Simulation summary

Q: What does r²SCAN+SOC give for the (11-20) facet of Cd$_3$MgSTe$_3$ (space group R3m) (4.5 Å thick) (remark: doubtful: it includes the strain energy of another functional's geometry)?
A: The specific surface energy is 0.25 J m⁻².